[r2SCAN meta-GGA] ScSn3 (P63/mmc), neutral Sc-on-Sn antisite, 24-atom cell: density of states within about 0.4 eV of the Fermi level = 0.542 states/eV per atom
[HSE03] orthorhombic Ag2PdO2 (Immm), (010) slab, 11.4 Å thick film: computed band gap = 0.00 eV